Simulation summary

HSE06 gives Ge4TeSSe6 [P3m1] (remark: doubtful: it includes the strain energy of another functional's geometry) an excess enthalpy over a mechanical mixture of P-3m1 Ge2SSe3 and P-3m1 Ge2TeSe3 of -9.660 meV per atom.